LAK on r²SCAN geometries gives a Zn atom (bonded to 5 O; to 4 O without the defect; 2.02 Å from the defect) at an O vacancy (charge +2; the missing O was bonded to 2 In and 1 Zn; nearest metals Zn at 2.0 Å, In at 2.4 Å, In at 2.6 Å, In at 3.1 Å and Zn at 3.1 Å) in a-In–Ga–Zn–O with cation ratio In:Ga:Zn = 4:2:3 (remark: such values missed their lab check; a learned potential made the glass) a C_Q (e²qQ/h) of ⁶⁷Zn of 24.2 MHz.
transition-state theory on r²SCAN+rVV10 predicts that the reaction O-H* + SnCl4 → O-SnCl3* + HCl on amorphous HfO₂ surface bearing 6.7 OH groups per nm² (1.19 nm² cell, gas at 10 Pa) (remark: this method missed its lab check on sticking probabilities; a lower path may exist; one patch of a glass that a learned potential made; the saddle may be that of another motion) has an Arrhenius activation energy of the reaction from the adsorbed state at 250 °C of 1.43 eV, a log10(A / s⁻¹) for the reaction from the adsorbed state at 250 °C of 13.7, a log10 of the surface reaction rate constant relative to the adsorbed state, k in s⁻¹, T = 250 °C of 0.0, a log10 k_r (reverse reaction, k_r in s⁻¹) at 250 °C of 12.6 and a log10 of the reactive sticking coefficient at 250 °C of 0.0.
ωB97M-V//ωB97X-D3(BJ) predicts that the gas-phase dissociation Ge(O)Me2⁺ → GeMe2 + O⁺ (remark: not checked against measurements; a structure keeps a stray imaginary mode) has an energy of dissociation at 0 K of 9.70 eV.
PBEsol on r²SCAN+rVV10 geometries predicts that a shorted metal-ferroelectric-metal structure of Pca2_1 Hf₀.₅Zr₀.₅O₂(111) with Ru(0001) as top and bottom electrodes (6 cation planes thick, ordered alloy, hcp Ru strained to fit the film, abrupt single-domain model, polarization counted from cubic fluorite, with 1/2 O removed and 1/2 F added for each outermost cation at its top interface, at the top electrode) (remark: the same calculation in r2SCAN+rVV10 missed its lab check; includes any change in the interface's bonding) has an n-type SBH difference between polarization states (away from minus toward the electrode) of -0.26 eV.
TASK gives interstitial H near the Al₂O₃/GaN(0001) interface (2.0 Å into the amorphous Al2O3 from interface 2, the N face, (000-1), of GaN against Al2O3, bonded to 1 O at charge +1, bonded to 2 Al at charge -1) (remark: one site in one model; a metastable level in HSE06; its depth differs with its charge; the same calculation in HSE06 missed its lab check) a (0/-1) charge transition level above the VBM of GaN of 0.31 eV.
r²SCAN+rVV10 gives lithium and boron co-doped ZnO, hexagonal BN-like polymorph with planarity enforced, 16.7% and 16.7% of cation sites respectively (stress-free, one quasi-random Zn32Li8B8O48 cell) a unit-cell volume per cation site of 20.85 Å³ and a lattice parameter ratio c/a of 1.369.
rev-vdW-DF2//r²SCAN+rVV10 gives bis(ethylbenzene)molybdenum adsorbed on amorphous SiO₂ surface bearing 4.1 OH groups per nm² (1.45 nm² cell) (remark: not checked against measurements; one patch of a glass that a learned potential made; the slab has a lower form) a molecular E_ads, negative for exothermic adsorption of -1.07 eV.
RPBE gives Ti₂AlN MAX phase (remark: not checked against measurements) a ħ²ω_p² (Drude, E ∥ a) of 14.8 eV² and a squared Drude plasma frequency (ħω_p)² along c of 10.9 eV².
HISS + one-dimensional multiphonon theory with HSE06 coupling predicts that a nitrogen–silicon divacancy in β-silicon nitride (P6₃/m, #176) (on the N site with 3 Si neighbours at a mean 1.73 Å, net spin 1 μB at charge -2 and 0 μB at charge -3) (remark: one charge is never the lowest (negative U); from an extrapolated curve; other routes probably dominate; such values missed their lab check badly, and real capture can be far faster) has a direct MPE hole capture cross section at room temperature (initial charge -3) of 5.9e-21 cm².
LAK on r²SCAN geometries gives a Zn atom (bonded to 5 O at 1.88 to 2.42 Å) in amorphous Ga-Zn oxide (Ga:Zn = 1:2) (defect-free, quenched sample 1) (remark: such values missed their lab check; a learned potential made the glass) a C_Q (e²qQ/h) of ⁶⁷Zn of -32.7 MHz.
LDA + Kubo-Greenwood on PBEsol geometries predicts that randomly distributed substitutional Pt on Si sites in diplatinum silicide (Pt₂Si) (I4/mmm, #139) (6.1 per 100 lattice sites, or 18% of the Si sites, atoms at rest, averaged over directions) (remark: not checked against measurements; spin-orbit coupling, which is left out, would probably raise it; even the perfect host changes shape in PBEsol, so it may not keep this structure; a cell changed shape, which a film might not allow) has a residual electrical resistivity of 112 uOhm cm and a concentration-normalised residual resistivity of the defects of 18 μΩ cm per % of sites.
PBEsol ΔSCF on r²SCAN+rVV10 geometries predicts that a C atom (bonded to H and 2 C, and to Ru of the surface; one of 4 alike) of intact adsorbed benzotriazole on bare, unpassivated (110) RuAl (coverage 1.00 per nm²) (remark: its lab check passed, but had no case like this) has an E_B(C 1s) (E_F = 0, calibrated to one experimental line) of 284.53 eV.
HSE06 on r²SCAN geometries gives a Ga atom (bonded to 5 O at 1.89 to 1.98 Å) in amorphous InGaZnO₄ cooled from the melt at 3 K/ps (defect-free, quenched sample 7) (remark: such values missed their lab check; a learned potential made the glass) a ⁷¹Ga quadrupolar coupling constant C_Q of -15.3 MHz.
HSE06 on r²SCAN geometries gives Co on an interstitial site at the 90° Lomer dislocation in silicon (Si) (Fd-3m, #227) (Burgers vector 1/2⟨110⟩, line along ⟨110⟩, glide plane (001), core structure: 5/7 ring, one defect per 15.4 Å of line) (remark: the same calculation in r2SCAN missed its lab check; the crystal between the cell's cores is strongly sheared) a defect–dislocation binding energy for q = +1, positive for attraction of 0.21 eV and a defect–dislocation binding energy for q = 0, positive for attraction of 0.51 eV.
rev-vdW-DF2 predicts that the surface step CH₂C(O)CHCHC(CC)CC* + O* → CH₂C(O)CHCC(CC)CC* + OH* on the (10-11) face of ruthenium has a length of the breaking C-H bond in the transition state of 1.55 Å, a length of the forming H-O bond in the transition state of 1.23 Å, a TS imaginary mode frequency with a frozen slab (absolute value) of 1536 cm-1, a net atomic Bader charges summed over the adsorbate in the transition state of -2.74 e and a zero-point energy contribution to the forward activation barrier of -0.16 eV.
HSE06 + Boltzmann transport with a constant mean free path predicts that SrMgPt (Pnma) (r2SCAN structure, axes b < a < c) (remark: the same calculation in r2SCAN missed its lab check; the mean Hall coefficient's sign depends on the scattering that is assumed) has a weak-field ordinary Hall coefficient at 295 K with the magnetic field along the a axis of -2.24 ×10⁻¹⁰ m³/C, an ordinary R_H at 295 K (H ∥ b, low-field limit, negative if electron-like) of 1.29 ×10⁻¹⁰ m³/C, an ordinary weak-field Hall coefficient at 295 K with the field along the c axis (negative for electron-like carriers) of -3.13 ×10⁻¹⁰ m³/C and a low-field ordinary Hall constant at 295 K, averaged over field directions (positive if hole-like) of -1.36 ×10⁻¹⁰ m³/C.